Calculated properties

optB88-vdW//rev-vdW-DF2 predicts that adsorbed [Ru(acac)(CO)] on the (10-15) surface of ruthenium (acac: acetylacetonate) (remark: the same calculation in rev-vdW-DF2 missed its lab check) has a formation energy taking Ru(s), CH₄(g), H₂O(g) and H₂(g) as the reference states of 3.92 eV.
r2SCAN+rVV10//rev-vdW-DF2 predicts that atomic H coadsorbed with 12.5 preadsorbed NH per nm² on Mo(110) (slab area 1.12 × 10⁻¹⁴ cm² per cell) (remark: the same calculation in rev-vdW-DF2 missed its lab check on clean surfaces) has a formation energy referenced to gas-phase H₂ of -0.48 eV and a change in adsorption energy relative to the clean surface (positive = weaker binding) of 0.33 eV.
HSE06 (relaxed in HSE06) predicts that an interstitial N2 molecule in amorphous InGaZnO4 of low density (5.24 g/cm³) (at a site beside a void where it rests at charge 0 as an N2 molecule, with N bonded to no metal, and N bonded to Zn at 2.41 Å, Fermi level at the conduction band minimum, against N2 gas) (remark: a learned potential made the glass; not checked against measurements; without dispersion; one site in one model) has a defect formation energy E^f[X^q] for q = 0 of 0.05 eV.
rev-vdW-DF2 predicts that Rh(C2H4)2Cp adsorbed on Rh(111) precovered with 5.1 H per nm² (1.57 nm² cell) (remark: this method missed its lab check on clean surfaces) has a formation energy (against Rh(C2H4)2Cp(g)) of -1.35 eV and a change in adsorption energy relative to the clean surface (positive = weaker binding) of 0.05 eV.